Computed values

| Compound | Space group | Case | Method | Remark | Result |
|---|---|---|---|---|---|
| tetragonal EuCu₂Ga₂ | P4/nmm | - | HSE06 | - | lowest zone-centre optic mode frequency (negative when imaginary) 37.09 cm^-1 |
| hexagonal Fe₃In | P6₃/mmc | spins parallel | PBEsol+SOC | - | density of states within about 0.2 eV of the Fermi energy 0.619 states/eV per atom; largest local spin magnetic moment μ_spin 2.243 Bohr magnetons; largest magnitude of the atomic orbital moment μ_L 0.058 Bohr magnetons |
| cubic VCoGe | P4̄3m | - | LDA | doubtful: it includes the strain energy of another functional's geometry | energy per atom referenced to the F4̄3m atomic arrangement 295.9 meV atom⁻¹ |
| monoclinic LiNiI₄ | P2/m | - | PBEsol+SOC | - | net magnetic moment μ 0.2 μ_B/atom |